Computed values

With PET-OMat-S (machine-learned potential), we obtain for SnCdCu2Te2S2 in Fmm2, no. 42 a shear sound speed (polycrystalline) of 1.929 km/s and a Debye temperature Θ_D from the average sound velocity of 216.9 K.
Calculations on ScYRb2S4 in P2/m, no. 10 with PBEsol yield a shear sound speed (polycrystalline) of 2.904 km/s and a Debye temperature Θ_D from the average sound velocity of 328.1 K.
With PBEsol, we obtain for Zn5CdSTe5 in Cm, no. 8 a shear sound speed (polycrystalline) of 1.977 km/s and a Debye temperature Θ_D from the average sound velocity of 218.8 K.
Calculations on Ag2BeIBr3 in Cm, no. 8 with PBEsol yield a shear sound speed (polycrystalline) of 1.058 km/s and a Debye temperature Θ_D from the average sound velocity of 114.9 K.
Calculations on Nb2GaInMg4N8 in Pm, no. 6 with PBEsol yield a shear sound speed (polycrystalline) of 3.503 km/s and a Debye temperature Θ_D from the average sound velocity of 495.2 K.
With r2SCAN, we obtain for Ga4PAs2Sb in P-42m, no. 111 a shear sound speed (polycrystalline) of 2.982 km/s and a Debye temperature Θ_D from the average sound velocity of 343.3 K.
Calculations on CaSr5As4P2 in Amm2, no. 38 with PBEsol yield a shear sound speed (polycrystalline) of 2.578 km/s and a Debye temperature Θ_D from the average sound velocity of 279.8 K.
Calculations on KRb2Nb3O9 in P3m1 with PBEsol yield a shear sound speed (polycrystalline) of 2.705 km/s and a Debye temperature Θ_D from the average sound velocity of 382.9 K.
Calculations on Ta2AgPd3 in Pm with PBEsol yield a shear sound speed (polycrystalline) of 2.335 km/s and a Debye temperature Θ_D from the average sound velocity of 312.1 K.
With PET-OMAD-S (machine-learned potential), we obtain for WLu2Y4O12 in P-1, no. 2 a shear sound speed (polycrystalline) of 3.092 km/s and a Debye temperature Θ_D from the average sound velocity of 434.8 K.
With PBEsol, we obtain for CaBiTe3 in C2/m a shear sound speed (polycrystalline) of 0.984 km/s and a Debye temperature Θ_D from the average sound velocity of 97.60 K.
With MACE-MPA-0 (machine-learned potential), we obtain for ScLuAs2O8 in I-4, no. 82 a shear sound speed (polycrystalline) of 3.157 km/s and a Debye temperature Θ_D from the average sound velocity of 471.2 K.
With PET-OMAD-S (machine-learned potential), we obtain for ZnCdMg2SeS3 in Cm, no. 8 a shear sound speed (polycrystalline) of 2.279 km/s and a Debye temperature Θ_D from the average sound velocity of 268.5 K.
With PBEsol, we obtain for Be3CdS3Se in Pmm2, no. 25 a shear sound speed (polycrystalline) of 3.342 km/s and a Debye temperature Θ_D from the average sound velocity of 429.8 K.
With r2SCAN, we obtain for Bi3Sn2Zn2As in C2, no. 5 a shear sound speed (polycrystalline) of 1.777 km/s and a Debye temperature Θ_D from the average sound velocity of 185.8 K.
With PBEsol+D3, we obtain for PbBaF4 in P4/mmm, no. 123 a shear sound speed (polycrystalline) of 1.959 km/s and a Debye temperature Θ_D from the average sound velocity of 249.9 K.
With PBEsol, we obtain for Ca2SnSe2S in Imm2 a shear sound speed (polycrystalline) of 2.704 km/s and a Debye temperature Θ_D from the average sound velocity of 306.2 K.
With PBEsol, we obtain for B6NP5 in P3m1, no. 156 a shear sound speed (polycrystalline) of 6.769 km/s and a Debye temperature Θ_D from the average sound velocity of 1011 K.
With PBEsol, we obtain for Au2SrBa3O4I2 in Cm, no. 8 a shear sound speed (polycrystalline) of 1.527 km/s, a Debye temperature Θ_D from the average sound velocity of 170.8 K and a hole effective mass m_h* harmonically averaged over directions of 5.000 m₀.
With PBEsol, we obtain for Al3As2Sb in P3m1 a shear sound speed (polycrystalline) of 2.984 km/s and a Debye temperature Θ_D from the average sound velocity of 338.3 K.
With PBEsol, we obtain for AlRhMo2 in Pmmm, no. 47 a shear sound speed (polycrystalline) of 2.645 km/s and a Debye temperature Θ_D from the average sound velocity of 364.2 K.
With PBEsol, we obtain for AlInNb2O8 in P2 a shear sound speed (polycrystalline) of 3.532 km/s and a Debye temperature Θ_D from the average sound velocity of 530.2 K.
With PBEsol, we obtain for Sc3In2GaN6 in P2/m a shear sound speed (polycrystalline) of 4.452 km/s and a Debye temperature Θ_D from the average sound velocity of 652.6 K.
With EAM (force field), we obtain for Cu6Pt3NiCo2 in C2/m, no. 12 a shear sound speed (polycrystalline) of 1.934 km/s and a Debye temperature Θ_D from the average sound velocity of 281.9 K.